r²SCAN gives AlCo2Sb in I4/mmm an average volume per atom of 17 A^3/atom.

r²SCAN gives Cu2Ni6Tm3 in Im-3m an average volume per atom of 15 A^3/atom.